Simulation summary

compound & space group & theory & result \\
\hline
Pt₃Rh₂ & #139 & r2SCAN & Rh-projected spin moment magnitude from a calculation with spin-orbit coupling 0.52 μ_B \\
V₂PaCeO₈ & #5 & r²SCAN+U & Ce-projected spin moment magnitude from a calculation with spin-orbit coupling 0.19 μ_B; total spin moment M_spin with spin–orbit coupling (SOC) 2.99 μB per formula unit \\
Sr4SnBiO & Cmcm & r²SCAN+rVV10 & Sn-projected spin moment magnitude from a calculation with spin-orbit coupling 0.12 μ_B \\
Tl3Np2VSe6 & C2/m & r²SCAN+rVV10 & Np-projected spin moment magnitude from a calculation with spin-orbit coupling 3.32 μ_B; V-projected spin moment magnitude from a calculation with spin-orbit coupling 2.43 μ_B; total spin moment M_spin with spin–orbit coupling (SOC) 9.73 μB per formula unit \\
RuHfCa₂O₆ & #14 & r2SCAN & Ru-projected spin moment magnitude from a calculation with spin-orbit coupling 1.15 μ_B; total spin moment M_spin with spin–orbit coupling (SOC) 1.99 μB per formula unit \\
NpY₃Na₄Se₈ & #166 & r²SCAN+rVV10 & Np-projected spin moment magnitude from a calculation with spin-orbit coupling 3.54 μ_B \\
trirutile Cr₂TeO₆ & - & r²SCAN+U & Cr-projected spin moment magnitude from a calculation with spin-orbit coupling 2.40 μ_B \\
KYbC₂O₆ & #15 & r2SCAN & Yb-projected spin moment magnitude from a calculation with spin-orbit coupling 0.84 μ_B; total spin moment M_spin with spin–orbit coupling (SOC) 0.92 μB per formula unit \\